Simulation summary

## ordered Hg0.25Zn0.75Sb2 (P2_1, no. 4)
r²SCAN results
total magnetic moment per atom: 0.0 μB per atom

## Fe2GeS4 (I-42m)
r²SCAN results
B_0: 43 GPa